DFT results

1. NaCaAcCl6 (space group P-31c): r2SCAN+rVV10 unsigned quadrupole coupling constant (QCC) of Cl 7.52 MHz, frequency of the uppermost Cl NQR line 3.82 MHz
2. Co8Ga (space group I4/mmm): r2SCAN ρλ figure of merit along the worst transport axis 14.3 ×10⁻¹⁶ Ω m², current spin polarisation P 65 %
3. Cs2PbMnF6 (space group Fm-3m): r2SCAN+U conduction-band effective mass 2.70 m₀
4. C9H6FeO8 (space group P-1): r2SCAN+rVV10 average Bader volume per Fe atom 8.0 Å3, average Bader volume per H atom 6.6 Å3, average Bader volume per C atom 8.4 Å3, average Bader volume per O atom 17.7 Å3